Simulation summary

SeS (P1), +3% biaxial strain in the (001) plane
functional: LDA
electron effective mass m*: 0.79 m_e

tungsten(IV) selenide (WSe2) (P-6m2, hexagonal), pressurized to 8 GPa
functional: rev-vdW-DF2
electron effective mass m*: 0.44 m_e

KAg2PCl6 (R3)
functional: r2SCAN
electron effective mass m*: 1.66 m_e

ordered Mg0.6Hg0.4Te (I-4m2, tetragonal)
functional: HSEsol
electron effective mass m*: 0.13 m_e

HgSrBa2O4 (P2/m, monoclinic)
functional: r2SCAN
electron effective mass m*: 0.39 m_e

MoSrBa2O6 (Fm-3m, cubic)
functional: PBEsol
electron effective mass m*: 0.76 m_e

Ga2BN3 (Imm2, orthorhombic), pressurized to 2.5 GPa
functional: GAM
electron effective mass m*: 0.27 m_e

Cu2SO4 (P2/c)
functional: LDA+U
electron effective mass m*: 0.63 m_e